| Crystal | Symmetry | Theory | Phonon contribution to the Helmholtz free energy (T = 50 K) [meV/atom] | Phonon contribution to the Helmholtz free energy (T = 100 K) [meV/atom] | Phonon contribution to the Helmholtz free energy (T = 200 K) [meV/atom] | Phonon contribution to the Helmholtz free energy (T = 298 K) [meV/atom] | Phonon contribution to the Helmholtz free energy (T = 600 K) [meV/atom] | Phonon contribution to the Helmholtz free energy (T = 1000 K) [meV/atom] |
|---|---|---|---|---|---|---|---|---|
| cubanite (CuFe2S3) | Pnma | r2SCAN meta-GGA | 40 | 37 | 21 | -4 | -124 | -341 |
| Y3MnInS7 | P63, No. 173 | r2SCAN meta-GGA | 35 | 32 | 14 | -13 | -140 | -367 |
| CuGa5Te8 | P-42m, No. 111 | r²SCAN+rVV10 | 23 | 16 | -10 | -47 | -206 | -476 |
| CdO | I4/mcm | r2SCAN meta-GGA | 44 | 41 | 25 | 0.0 | -117 | -330 |
| hexagonal La2O2S | - | r2SCAN meta-GGA | 43 | 41 | 27 | 4 | -108 | -314 |
| CsKSiSeS2 | C2/m | r²SCAN+rVV10 | 33 | 27 | 3 | -31 | -177 | -430 |
| BaAs2O6 | P-31m, No. 162 | r2SCAN meta-GGA | 76 | 75 | 66 | 52 | -27 | -186 |
| ordered CaSn0.75Ge0.25N2 | R-3m, No. 166 | r2SCAN meta-GGA | 62 | 60 | 52 | 36 | -52 | -223 |
| Ti3Pt4Bi2Sb2 | I-42m, No. 121 | r2SCAN meta-GGA | 28 | 23 | 2 | -31 | -173 | -422 |
| Hg3AsS4Br | P63mc, No. 186 | r2SCAN meta-GGA | 26 | 19 | -9 | -48 | -209 | -481 |
| AgBS2 | R3c | r2SCAN meta-GGA | 57 | 52 | 33 | 6 | -115 | -331 |
| Na2HPO4·H2O | P-1, No. 2 | r2SCAN meta-GGA | 142 | 140 | 132 | 118 | 48 | -92 |
| YS2 | P21/c | r2SCAN meta-GGA | 38 | 35 | 21 | -4 | -123 | -339 |
| BaBiAsO6 | P312, No. 149 | r2SCAN meta-GGA | 65 | 63 | 52 | 33 | -59 | -237 |
| ZnSiF6 | R-3, No. 148 | r2SCAN meta-GGA | 68 | 67 | 57 | 41 | -45 | -213 |
| ZnZrF6 | R-3, No. 148 | r2SCAN meta-GGA | 49 | 46 | 32 | 9 | -101 | -304 |
| YScSe3 | Pnma, No. 62 | r2SCAN meta-GGA | 27 | 22 | 0.0 | -32 | -177 | -427 |
| ScMoO4F | C2/m | r2SCAN meta-GGA | 68 | 66 | 54 | 35 | -59 | -239 |
| CaAlAsO | P63mc, No. 186 | r2SCAN meta-GGA | 51 | 49 | 37 | 16 | -87 | -281 |
| NiPtF6 | P-31c, No. 163 | r²SCAN+U | 58 | 57 | 46 | 27 | -68 | -250 |
| Ta3B4 | Immm, No. 71 | r2SCAN meta-GGA | 77 | 76 | 68 | 54 | -23 | -179 |
| CuV2F12 | P-1, No. 2 | r²SCAN+rVV10 | 60 | 58 | 46 | 26 | -73 | -260 |
| Sr2FeO3Br | P4/nmm | r²SCAN+U+rVV10 | 47 | 44 | 30 | 6 | -105 | -311 |
| Rb3Co(CN)6 | P21/c, No. 14 | r2SCAN meta-GGA | 92 | 87 | 71 | 47 | -61 | -255 |
| Li6CuB4O10 | P-1, No. 2 | r2SCAN meta-GGA | 101 | 100 | 94 | 83 | 18 | -118 |
| orthorhombic MnAl6 | - | r2SCAN meta-GGA | 46 | 45 | 34 | 13 | -89 | -283 |
| WSeS | P-6m2, No. 187 | r²SCAN+rVV10 | 44 | 41 | 28 | 5 | -105 | -310 |
| double perovskite Ca2GaNbO6 | - | r2SCAN meta-GGA | 64 | 63 | 55 | 39 | -46 | -215 |
| O3-KCrS2 | - | r2SCAN meta-GGA | 40 | 37 | 24 | 0.0 | -114 | -324 |
| Rb5(HF2)F4·2H2O | Pccn, No. 56 | r2SCAN meta-GGA | 106 | 102 | 84 | 58 | -56 | -256 |
| Zr3Pd4Bi2Sb2 | I-42m, No. 121 | r2SCAN meta-GGA | 25 | 20 | -2 | -36 | -183 | -438 |
| Sr3Al2SnO9 | P-3m1, No. 164 | r2SCAN meta-GGA | 58 | 57 | 47 | 28 | -66 | -247 |